r2SCAN+rVV10 predicts that the surface of amorphous InGaZnO₄, initially clean, on which O atoms at an areal density of 0.9 nm⁻² have each been replaced with 2 Br (surface area of 1.16 nm² per cell) (remark: from a provisional projection; one patch of a glass that a learned potential made) has an average ICOHP of the Br-Zn bonds for added Br coordinated to 3 Zn of -1.29 eV and a mean Br-Zn bond order (ICOBI) for added Br bonded to 3 Zn of 0.21.